Q: What does DFT-HSE06 give for Sr2BaS4 (space group Immm, #71)?
A: The calculated min. direct gap is 3.09 eV.

Task: estimate the DFT-HSE06 result for CrB2O6 (space group I-42m, #121).
Answer: calculated band-gap energy 2.56 eV

Task: estimate the DFT-HSE06 result for SrAs2O6 (space group P-31m, #162).
Answer: cell volume per atom 12.4 A^3/atom

Q: What does HSEsol give for CuCs2Sb (space group Cmcm, #63)?
A: The calculated min. direct gap is 1.52 eV, the calculated Eg (with SOC) is 1.42 eV, the mass per unit volume is 4.71 g cm⁻³ and the energy relative to competing phases is 11 meV per atom.

Q: What does DFT-r2SCAN give for CoMgSe2 (space group P-4m2, #115)?
A: The mass per unit volume is 4.22 g cm⁻³, the energy relative to competing phases is 28 meV per atom and the cohesive energy Ec is 3.73 eV atom⁻¹.

Task: estimate the DFT-r2SCAN result for SrCuSi2O6 (space group P4/m).
Answer: magnetic moment 0.00 μB per atom

Task: estimate the DFT-r2SCAN result for RuMnMg2Ge2 (space group P4/nmm, #129).
Answer: mass per unit volume 5.53 g cm⁻³, energy relative to competing phases 1 meV per atom, cohesive energy Ec 3.78 eV atom⁻¹ and DOS(EF) 0.27 per eV per atom

Task: estimate the r²SCAN+rVV10 result for Re3SiAs6 (space group Fmm2, #42).
Answer: energy relative to competing phases -34 meV per atom

Task: estimate the PBEsol against the same mixture result for BePO3F (space group R3) (compare: mixture).
Answer: formation energy with respect to competing phases (PBEsol) 16 meV per atom

Task: estimate the PET-OMat result for CoLi2SiO4 (space group Pc, #7).
Answer: (∂P/∂T)_V at 300 K (MLIP) 3.64 MPa/K

Q: What does r²SCAN+U+rVV10 give for MnTcO3 (space group R3c)?
A: The E_f is -1.85 eV atom⁻¹.

Task: estimate the DFT-r2SCAN result for KAgCuC3N3 (space group Cm, #8).
Answer: magnetic moment 0.00 μB per atom